[r2SCAN+rVV10] La₄GeSe₃ (space group I4/mmm): g(EF) = 0.39 per eV per atom
[r2SCAN] W₄TaHf (space group F4̄3m): 5d orbital population per Hf atom (occupied states) = 3.0, band center ε_5d − EF of occupied Hf states = -2.36 eV, 5d orbital population per Ta atom (occupied states) = 3.9, band center ε_5d − EF of occupied Ta states = -2.27 eV, 5d orbital population per W atom (occupied states) = 5.0, band center ε_5d − EF of occupied W states = -2.88 eV
[r2SCAN] Zr3TiSn2 (space group Ibam): EFG tensor eigenvalue Vzz for Ti = 0.58 ×10²¹ V/m², quadrupole asymmetry parameter for titanium = 0.18, magnitude of CQ(Ti) = 3.48 MHz, highest nuclear quadrupole resonance frequency of titanium = 0.743 MHz, EFG tensor eigenvalue Vzz for Sn = -3.70 ×10²¹ V/m², quadrupole asymmetry parameter for tin = 0.24
[r2SCAN+rVV10 shifted to the HSE06 gap] SnU₃Rb₂S₈ (space group R3m): calculated absorption onset relative to the band gap = 0.14 eV, threshold energy for direct absorption of 10 per micrometer = 2.32 eV, 589 nm absorption coefficient due to k-conserving transitions = 0.00 per μm, ideal solar cell efficiency for a 0.5 μm thick absorber with direct absorption only = 16.2 %
[r2SCAN] CaNi2Si2 (space group I4/mmm): unscreened Drude plasma frequency ħω_p = 5.51 eV, lowest plasmon energy = 16.74 eV, localised surface plasmon Q factor (−ε1/ε2) for 633 nm light = 0.35, solar-weighted absorptance of an optically thick sample = 38 %, visible light transmittance of a 10 nm film = 45 %, width of the hyperbolic region = 0.00 eV
[r2SCAN] Sn₂Pt₂AcLi (space group P3̄m1): formation energy per atom = -0.92 eV atom⁻¹
[r2SCAN] Nb₃U₂Ge₄ (space group Pnma): g(EF) = 0.62 per eV per atom
[r2SCAN] NpCrOS₂ (space group C2/m): calculated insulating-spin bandgap = 1.23 eV